DFT results

According to HSE06 hybrid DFT, SrAuSn2Si (space group #107) has a DOS within ~0.2 eV of EF of 0.215 states/eV per atom.
At the HSE06 hybrid DFT level, Ag4CaSb2 (space group R-3m) shows a DOS within ~0.2 eV of EF of 0.120 states/eV per atom.
At the SCAN level, Ti3Hf (space group Amm2) (on the lattice of Ti3Nb) shows a DOS within ~0.2 eV of EF of 1.138 states/eV per atom and a mean carrier speed at the Fermi energy of 2.655 10⁵ m/s.
At the HISS+SOC level, HfZr4Zn (space group #123) shows a DOS within ~0.2 eV of EF of 0.934 states/eV per atom.
At the HSE12s level, Nb3Rh2Pt (space group #123) shows a DOS within ~0.2 eV of EF of 0.671 states/eV per atom.
According to DFT (PBEsol), HfNbTi2N4 (space group Cmmm) has a DOS within ~0.2 eV of EF of 0.414 states/eV per atom, an isotropic shear modulus μ (Hill approximation) of 183.0 GPa, a Young's modulus E in the Hill approximation of 456.4 GPa, a ν (Hill average) of 0.247, a polycrystalline longitudinal sound velocity of 7.959 km s⁻¹ and a vt (polycrystal) of 4.613 km s⁻¹.
At the r2SCAN meta-GGA level, WPtNi (space group P4/nmm) shows a DOS within ~0.2 eV of EF of 0.774 states/eV per atom, a spin polarisation in the vicinity of the Fermi level of -30.81 % and a maximum local spin moment of 0.871 Bohr magnetons.
At the DFT (PBEsol) level, La3Hg2 (space group #139) shows a DOS within ~0.2 eV of EF of 1.132 states/eV per atom, an isotropic shear modulus μ (Hill approximation) of 19.41 GPa, a Young's modulus E in the Hill approximation of 49.79 GPa, a single-crystal elastic constant C11 of 54.58 GPa, a single-crystal elastic constant C12 of 27.22 GPa and a single-crystal elastic constant C13 of 31.91 GPa.
At the DFT (PBEsol) level, Mn2InC2 (space group Cmmm) (remark: not the ground state) shows a DOS within ~0.2 eV of EF of 0.551 states/eV per atom, a spin polarisation in the vicinity of the Fermi level of -34.18 % and a maximum local spin moment of 2.802 Bohr magnetons.
According to PBEsol+SOC, Ta2VCo2Mo (space group #12) has a DOS within ~0.2 eV of EF of 1.302 states/eV per atom.
At the OFR2 level, BaZrP2 (space group R-3m) shows a DOS within ~0.2 eV of EF of 0.161 states/eV per atom and a mean carrier speed at the Fermi energy of 5.094 10⁵ m/s.
According to r2SCAN+SOC, LaIr2B2C (space group #139) has a DOS within ~0.2 eV of EF of 0.384 states/eV per atom.
According to HSE06+D3(BJ), InS (indium monosulfide) (space group #216) has a DOS within ~0.2 eV of EF of 0.465 states/eV per atom and a mean carrier speed at the Fermi energy of 5.804 10⁵ m/s.
According to LAK, PdAgO2 (space group Pmmm) has a DOS within ~0.2 eV of EF of 0.414 states/eV per atom and a mean carrier speed at the Fermi energy of 3.268 10⁵ m/s.
At the HSE06 hybrid DFT level, ordered Zr2Si0.5Sn0.5 (space group #97) shows a DOS within ~0.2 eV of EF of 0.383 states/eV per atom.
According to DFT (PBEsol), LaCoO3 (space group Imma) has a DOS within ~0.2 eV of EF of 0.537 states/eV per atom.
According to r2SCAN meta-GGA, Ca2RhCuN (space group #123) has a DOS within ~0.2 eV of EF of 0.396 states/eV per atom, a direction-averaged ωp of 4.642 eV, an unscreened plasma energy in the basal plane of 2.664 eV, a Drude ħω_p (c-axis component) of 7.104 eV, a product of resistivity and electron mean free path, averaged over directions of 15.04 10⁻¹⁶ Ω m² and an in-plane ρλ product of 40.52 10⁻¹⁶ Ω m².
At the DFT (PBEsol) level, CaRuAs (space group #187) shows a DOS within ~0.2 eV of EF of 0.879 states/eV per atom, a direction-averaged ωp of 4.803 eV, an unscreened plasma energy in the basal plane of 5.598 eV, a Drude ħω_p (c-axis component) of 2.555 eV, a product of resistivity and electron mean free path, averaged over directions of 10.70 10⁻¹⁶ Ω m² and an in-plane ρλ product of 8.347 10⁻¹⁶ Ω m².
According to HISS, Nb3Au (space group #223) (+3% biaxial strain parallel to (111)) has a DOS within ~0.2 eV of EF of 1.069 states/eV per atom, an energy relative to the unstrained structure of 22.74 meV atom⁻¹ and a ⟨σ∥⟩ (tension positive) of 7.064 GPa.
According to HSE06 hybrid DFT, RaSrF2 (space group #166) has a DOS within ~0.2 eV of EF of 0.186 states/eV per atom, a mean carrier speed at the Fermi energy of 3.196 10⁵ m/s, an isotropic shear modulus μ (Hill approximation) of 15.02 GPa, a Young's modulus E in the Hill approximation of 39.01 GPa, a single-crystal elastic constant C11 of 53.23 GPa and a single-crystal elastic constant C12 of 23.48 GPa.
At the BEEF-vdW level, Ca2Pt2Ga (space group #71) shows a DOS within ~0.2 eV of EF of 0.446 states/eV per atom.
At the GFN1-xTB (tight binding) level, Si2CGe (space group P3m1) (+2.4% biaxial strain in the (0001) plane, other dimensions held) shows a DOS within ~0.2 eV of EF of 0.060 states/eV per atom, an energy relative to the unstrained structure of 13.87 meV atom⁻¹ and a ⟨σ∥⟩ (tension positive) of 5.299 GPa.
At the HSE06 hybrid DFT level, PtRuCuAl3 (space group #25) shows a DOS within ~0.2 eV of EF of 0.415 states/eV per atom.
According to DFT (PBEsol), AuAg3 (space group #187) has a DOS within ~0.2 eV of EF of 0.292 states/eV per atom, a mean carrier speed at the Fermi energy of 12.39 10⁵ m/s, a direction-averaged ωp of 8.606 eV, an unscreened plasma energy in the basal plane of 8.908 eV, a Drude ħω_p (c-axis component) of 7.969 eV and a product of resistivity and electron mean free path, averaged over directions of 8.650 10⁻¹⁶ Ω m².